Calculated properties

r2SCAN meta-GGA predicts that Zr3Ti2Si3 in P63/mcm has an energy of formation of -0.89 eV/atom.

HSE06 hybrid DFT gives Cd3SiO5 in P-43m a calculated band gap of 1.66 eV.